DFT results

A neutral Mo interstitial in CdSiMoO6 in P312, no. 149 (27 atoms per supercell, pure elements as reference) was studied in PBEsol (remark: doubtful), where its ΔEf equals 1.68 eV.

A neutral Co-on-Mn antisite defect in CoMnCaP2 in I-4m2, no. 119 (25 atoms per supercell, pure elements as reference) was studied in MS2 (remark: doubtful: it includes the strain energy of another functional's geometry), where its ΔEf equals -0.26 eV.

A neutral Ge-site vacancy (site 1 of 2) in PbGe3O8 in Immm, no. 71 (24 atoms per supercell, pure elements as reference) was studied in SevenNet-l3i5 (machine-learned potential), where its ΔEf equals 9.81 eV.

Within r2SCAN, a neutral Mg-site vacancy in niningerite (MgS) (supercell size: 32 atoms, chemical potential limit: Mg-rich) is found to have a ΔEf of 6.03 eV.

A neutral O-site vacancy (site 1 of 3) in Sn3PbO8 in Cmmm, no. 65 (24 atoms per supercell, pure elements as reference) was studied in vdW-DF-cx, where its ΔEf equals 2.48 eV.

A neutral K-site vacancy in MoRuK2O6 in P4/mmm, no. 123 (30 atoms per supercell, pure elements as reference) was studied in PBE, where its ΔEf equals 2.79 eV.

Within r2SCAN, a neutral N-site vacancy (next to 4 Hf, 1 Nb and 1 Zr) in NbZrHf2N4 in Cmmm, no. 65 (32 atoms per supercell, pure elements as reference) (remark: doubtful) is found to have a ΔEf of 3.08 eV.

A neutral In-site vacancy (next to 3 P and 1 Sb) in In3P2Sb in P3m1, no. 156 (+2% biaxial strain in the (0001) plane (cubic {111}), 24-atom supercell, referenced to the pure elements) was studied in PET-OMat-S (machine-learned potential), where its ΔEf equals 1.84 eV.

Within PBEsol, a neutral O-site vacancy (site 1 of 4) in NbYO4 in P2_1, no. 4 (24 atoms per supercell, pure elements as reference) is found to have a ΔEf of 5.54 eV.

A neutral Zn interstitial in Cd4Zn2S3Se3 in P3m1 (36-atom cell, from the pure elements) was studied in PBEsol+D3 (remark: doubtful: it includes the strain energy of another functional's geometry), where its ΔEf equals 1.72 eV.

Within rev-vdW-DF2, a neutral Hf vacancy in Hf3SnSe8 in P-3m1 (36-atom cell, from the pure elements) (remark: doubtful: it includes the strain energy of another functional's geometry) is found to have a ΔEf of 6.78 eV.

A neutral Sn-on-Cd antisite in CdB4Sn in Pmmm (24-atom cell, from the pure elements) was studied in r2SCAN, where its ΔEf equals 0.55 eV.

A neutral vanadium-on-Ga antisite defect in VGaC2 in R3m, no. 160 (28 atoms per supercell, pure elements as reference) was studied in PBE (remark: doubtful: it includes the strain energy of another functional's geometry), where its ΔEf equals -0.92 eV.

A neutral Sb-on-Te antisite (3-fold site) in a sheet of Sb2Te3 (under -2% of biaxial strain in its plane, 45-atom cell, Sb-rich) was studied in PW91 (remark: doubtful: it includes the strain energy of another functional's geometry), where its ΔEf equals 0.66 eV.

A neutral As-site vacancy in wurtzite GaAs in P6_3mc, no. 186 (supercell size: 36 atoms, chemical potential limit: As-rich) was studied in PBE+D3 (remark: doubtful: it includes the strain energy of another functional's geometry), where its ΔEf equals 3.06 eV.

Within PBEsol, a neutral Ti-on-Sb antisite defect in A15 Ti3Sb (supercell size: 32 atoms, chemical potential limit: Ti-rich) is found to have a ΔEf of -0.09 eV.